the second transition structure in the aqueous cleavage of the Ti-O bond of Ti(OH)2F-OTi(OH)3 (a cluster model of TiO2) by H2O2 whose O-O bond stays intact (3 further explicit waters, etchant at 1 mol/L, a path on which the metal first binds the new group; at this point: H transfer) was studied in ωB97M-V/SMD//B3LYP-D4, where its Wiberg bond order between the central Ti and the leaving O equals 1.07.
A free-standing (112) slab, 0.91 nm thick, of TiAl3 (space group No. 139) (TiAl3-type structure, 4-atomic-layer film) was studied in r²SCAN (remark: this method missed its lab check on elements' work functions; magnetic here, unlike the bulk, perhaps spuriously), where its work function equals 4.18 eV.
An F atom (in C2H2F3O2; bonded to C; one of 3 alike) of reacted CF3COOH (turned into C2H2F3O2 (with H from the slab, on Si)) on Si(111) surface with each outermost Si atom capped by one H atom (0.87 nm⁻² coverage) was studied in PBEsol ΔSCF on r2SCAN+rVV10 geometries (remark: other products may be lower), where its F 1s core-level binding energy (CLBE, from the surface's pre-adsorption vacuum level, aligned to one measured peak) equals 692.77 eV.
Within transition-state theory on rev-vdW-DF2//r2SCAN+rVV10, the reaction SiH2CH3* → SiH(CH3)* + H* (decomposition of an adsorbed fragment; the group's H moves to a surface Ge atom that is two bonds from its site, and its Si atom bonds to a surface Ge atom that is two bonds from its site) at the two atoms of one dimer (Ge-SiH2CH3 and Ge-H) on Ge(001)-(2×1), bare except at the reaction site (2.56 nm² supercell) (remark: r2SCAN+rVV10 missed its lab check on barriers; may be too high, as neighbouring dimers tilt alike at a saddle) is found to have a log10 of k in 1/s for the activated step at a temperature of 300 °C of 4.3, a log10 of k in 1/s for the activated step at a temperature of 400 °C of 5.4 and a log10 of k in 1/s for the activated step at a temperature of 500 °C of 6.3.
Within ωB97M(2) with measured sublimation enthalpies and rev-vdW-DF2's formation energy of the solid, the reaction 2 Ni(CH2CHCH2)Cp(g) + 31 Al(CH3)2Cl(g) → Ni2Al3(s) + 25/2 AlCp(g) + 31/2 Al(CH3)Cl2(g) + 97/2 H2(g) (remark: the same calculation in ωB97M-V missed its lab check) is found to have an enthalpy change of the reaction at 298 K of 33.54 eV.
The palladium interstitial (Pd(i)) in wurtzite CdSe was studied in r2SCAN+rVV10 with HSE06 band edges (remark: a lower state may be missing; a further charge may be stable), where its lower limit of the stable charge states equals 0.00 e.
Within r²SCAN, Ga on Al's site next to interstitial N in wurtzite AlN (space group P63mc) (charge -3, C1 but nearly Cs symmetry) is found to have a defect bond length d_N-Al (shortest) of 1.786 Å and a total spin magnetic moment of 0 μ_B.
A substitutional phosphorus impurity at the silicon site neighboring a silicon-site vacancy (P(Si)–V(Si)) in alpha-quartz SiO2 (space group No. 154) (net magnetization 1 μB (q = 0), 0 μB (q = -1), metastable geometry for q = -1) was studied in r²SCAN (remark: this method missed its lab check), where its (0/-) acceptor level above the valence band equals 2.16 eV and its (0/-) acceptor level below the conduction band equals 4.45 eV.
an unsupported 6-cation-layer ZrO2 (-111) slab cleaved from the monoclinic P21/c phase (Ba-doped in the top cation layer, 1 Ba on Zr sites and 1 oxygen vacancy per 44 Å², unpassivated) was studied in r2SCAN on r2SCAN+rVV10 geometries (remark: the same calculation in r2SCAN+rVV10 missed its lab check), where its energy change on moving Ba out of the middle of the film, negative if favorable equals -2.892 eV per Ba.
Within r²SCAN, C at the Ir/TiN coincidence phase boundary with (111) planes facing each other and N-terminated TiN (area per solute 1.02 nm², supercell with 16:13 surface cells, rotation angle 13.9°, in-plane strains in TiN of 0.8% and 0.8%) (remark: this method missed its lab check; an idealized interface, with no sites tried inside the TiN) is found to have a Δ(2γ_int) per solute atom in the Rice-Wang model, solute on the TiN fracture surface (negative = embrittling) of 0.37 eV and a change in work of separation per unit area, solute on the TiN fracture surface of 0.06 J/m².
Within ωB97M-V//r2SCAN+rVV10, the reaction Ga* + Al(C2H5)3(g) → [1 Al in Ga's place]* + Ga(C2H5)3(g) at a top Ga atom (originally bonded to 3 O) on adsorbate-free β-Ga2O3(010) (1.37 nm² supercell) (remark: not checked against measurements; the surface is metastable, as it has a lower form) is found to have a conversion energy ΔE_conv of -2.39 eV.
Within rev-vdW-DF2, CH2CHCH adsorbed on Si-terminated MnP-structured RhSi(011) (b < a < c) precovered with 6.3 Cl nm⁻² (supercell area of 1.58 nm²) is found to have a minimum adsorbate–surface C–Rh distance of 2.08 Å, a d_max(C-H) within the adsorbate of 1.10 Å and a longest C-C bond length in the adsorbate of 1.48 Å.
A Zn atom (with a share of the trapped electrons; neighbours O at 2.00, 2.04 and 2.13 Å; nearest metal Ga at 2.60 Å; 1.6 Å from the defect) at an O vacancy (charge 0; the missing O was bonded to 1 Ga and 2 Zn; nearest metals Ga at 1.5 Å, Zn at 1.6 Å, Zn at 2.5 Å, Ga at 3.2 Å and Ga at 3.5 Å) in amorphous oxide of Ga and Zn in the atomic ratio 5:1 was studied in r2SCAN ΔSCF (remark: not checked against measurements; a learned potential made the glass), where its Zn 2p core-level binding energy shift relative to the Zn average in the defect-free film equals 0.08 eV.
The reaction O(surface) + 2 HCl(g) → 2 Cl(surface) + H2O(g) on tetragonal SrTiO3(001) with TiO2 termination, initially bare, after exchange of 7.4 O/nm², each for 2 Cl (1.21 nm² supercell) was studied in RPA@PBEsol//r2SCAN+rVV10 (remark: not checked against measurements; a rebuilt layer, which a real surface needn't reach), where its mean energy of reaction for building up this coverage from zero equals -1.06 eV.
An ordered monolayer of the carboxylic acid C13H26O2 (R-COOH → RCOO* + ½ H2, R = dodecyl) on adsorbate-free Ta(110) surface was studied in r2SCAN+rVV10 on rev-vdW-DF2 geometries (remark: not checked against measurements; a small difference, which magnifies errors; at one density or more, a carboxylate has bent over, and binds through its carbon too), where its reaction energy per additional molecule as coverage goes from 3.72 to 4.35 nm⁻² (negative if favourable) equals -3.5 eV and its reaction energy per additional molecule as coverage goes from 4.35 to 5.21 nm⁻² (negative if favourable) equals -3.2 eV.
Within r2SCAN+rVV10, a t-Hf0.5Zr0.5O2 (101) slab in vacuum (P42/nmc, 6 cation layers) (indexed on a 3.6 × 3.6 × 5.2 Å cell, Hf and Zr in alternate planes, bare, doped with 1 Ta for Hf and 1 N for O per 45 Å² cell, dopants in the outermost cation layer) (remark: not checked against measurements; the doped film is only metastable) is found to have an average bond-vector distortion on doping, cation layer 1 counted from the dopant side of 0.50 Å, an average bond-vector distortion on doping, cation layer 2 counted from the dopant side of 0.40 Å, an average bond-vector distortion on doping, cation layer 3 counted from the dopant side of 0.22 Å, an average bond-vector distortion on doping, cation layer 4 counted from the dopant side of 0.08 Å, an average bond-vector distortion on doping, cation layer 5 counted from the dopant side of 0.02 Å and an average bond-vector distortion on doping, cation layer 6 counted from the dopant side of 0.02 Å.
γ-InSe (R3m) with 3.12 % of the In atoms substituted by Si, i.e. 5.3×10²⁰ Si per cm³ (bulk layered crystal, periodic array of neutral dopants, site beside 3 Se and 1 In (in its layer's upper half, along z), at the undoped r2SCAN+rVV10 lattice, site symmetry 3m) was studied in r2SCAN on r2SCAN+rVV10 geometries (remark: not checked against measurements; another form is close in energy, and other methods may prefer it), where its shift of the Fermi level relative to the conduction band edge due to spin-orbit coupling (rigid-band undoped host, same electron count) equals -0.004 eV.
a Ga dangling bond with two As and one O back-bond near the Al2O3/cation-terminated In0.5Ga0.5As(001) interface (0.5 Å into the In0.5Ga0.5As from interface 1, the upper cation-terminated (001) face of In0.5Ga0.5As against Al2O3, total charge 0, reaction: Ga• + HF → Ga-F + H) was studied in r2SCAN+rVV10 (remark: one path at one site in one model; the released atom ends up bonded, not free; an end point may not be fully relaxed; more than one step, with one saddle converged; the path dips below its start; the reactants have a lower arrangement; not checked against measurements), where its E_a (forward) equals 0.62 eV.
A Zn atom (neighbours O at 1.92, 1.92 and 1.93 Å; H at 1.70 Å; nearest metal In at 2.97 Å; 1.7 Å from the defect) at interstitial H (charge -1; as H on metal; nearest metals Zn at 1.7 Å, In at 1.9 Å, In at 2.3 Å, In at 3.1 Å and In at 3.4 Å) in amorphous In-Zn oxide (In:Zn = 5:1) was studied in r²SCAN (remark: not checked against measurements; a learned potential made the glass; usually not the lowest form at this charge; without the cell's charged background, about 0.2 eV higher per unit of positive charge; with the core hole its sign may differ), where its ΔE_B(Zn 1s, initial state) with respect to the pristine-film Zn average equals 0.08 eV and its initial-state zinc 1s core-electron binding energy minus that of the same atom without the defect equals 0.04 eV.
Within HSE06 ΔSCF on r2SCAN+rVV10 geometries, a C atom (bonded to H, C and 2 Co) of intact adsorbed dicobalt hexacarbonyl tert-butylacetylene on bare monoclinic ZrO2(-111) (coverage 0.75 per nm²) (remark: its lab check passed, but had no case like this; at best metastable, as a reacted form is lower; less sure, as electrons probably drifted into a level that the hole pulls down) is found to have a C 1s core-level binding energy (CLBE, from the surface's pre-adsorption vacuum level, aligned to one measured peak) of 288.69 eV.
Within r²SCAN, an O vacancy near the interface of SiO2 on the polar faces of 4H-SiC (model 3) (0.6 Å into the amorphous SiO2 from interface 2, the C face, (000-1), of 4H-SiC against SiO2, total charge 0, reaction: Si-C + H2O → Si-OH + H-C) (remark: one path at one site in one model; the bonds that change differ from those named; may include a change elsewhere in the stack; not checked against measurements) is found to have an initial-state energy, E_IS, with the lone neutral site and H2O in the gas phase as the energy zero of -0.28 eV, a saddle-point energy relative to the neutral site and H2O at infinite separation of 2.75 eV and an E_FS relative to neutral site + H2O(g) of -0.43 eV.
Within r²SCAN, interstitial O at the Σ7 (21-30) twin boundary in WC-type TaN (one solute atom per 0.90 nm²) (remark: not checked against measurements; the cut leaves faces that lie above the crystal's plain ones) is found to have a ΔW_sep per solute atom (Rice-Wang), solute at the most stable site of either fracture surface, negative for embrittlement of -1.84 eV, a ΔW_sep (solute at its lowest-energy fracture-surface site) of -0.33 J/m² and a fracture-surface segregation energy, lowest over the sites of both surfaces, relative to interstitial solute in bulk TaN (negative = attractive) of -5.85 eV.
Within RPBE//rev-vdW-DF2, the decomposition of Al(C2H5)3* to Al(C2H5)2* + C2H5* on amidinate-covered Al/Ni-terminated NiAl(110) at 0.6 iPr-amd/nm² (1.64 nm² cell, iPr-amd: N,N'-diisopropylacetamidinate) (remark: the reactant is unbound in this method, so this means little) is found to have an E_a from the adsorbed reactant of 0.34 eV.
Within r²SCAN, a substitutional germanium impurity at the nitrogen site (Ge(N)) in Mo2N (space group No. 141) is found to have a Ge Bader charge of -0.81 e, an atomic magnetic moment of germanium of 0 μ_B, a relaxation volume ΔV_rel of 15.9 Å3, a d_min(Ge-Mo) of 2.37 Å and a d_min(Ge-N) of 2.99 Å.